Calculated properties

Q: What does RPBE//r2SCAN+rVV10 give for the reaction In(CH3)2* → InCH3* + CH3* (decomposition of an adsorbed fragment; the group's CH3 moves to a surface Ge atom that is three or more bonds from its site, and its In atom bonds to a surface Ge atom that is two bonds from its site) at the two atoms of one dimer (Ge-In(CH3)2 and Ge-CH3) on otherwise bare Si(001)-2×1 with a single-atomic-layer Ge termination (2.36 nm² supercell) (remark: r2SCAN+rVV10 missed its lab check on barriers; a state with two lone dangling bonds may have a lower, spin-polarized form)?
A: The activation barrier is 0.21 eV.